Formula	Space group	System	Method	Share of the lattice thermal conductivity that is tunnelling between modes at 300 K by the Boltzmann equation in a learned potential [%]	Share of the heat-carrying phonons' scattering that is by four-phonon collisions at 300 K by the Boltzmann equation in a learned potential [%]	Free path beyond which half of the heat is carried at 300 K by the Boltzmann equation in a learned potential [nm]	Lattice thermal conductivity along a at 300 K by the Boltzmann equation in a learned potential [W/(m K)]	Lattice thermal conductivity along b at 300 K by the Boltzmann equation in a learned potential [W/(m K)]	Lattice thermal conductivity along c at 300 K by the Boltzmann equation in a learned potential [W/(m K)]
Y2O2S	P-3m1	temperature: 300, grain: 20	Boltzmann equation in PET-MAD, on a structure that the potential relaxed and DFT didn't	0.92	3.9	42.7	15.48	15.48	10.92
ThPtSn	F-43m	temperature: 300	Boltzmann equation in PET-MAD, on a structure that the potential relaxed and DFT didn't	2.00	13.0	17.5	3.34	3.34	3.34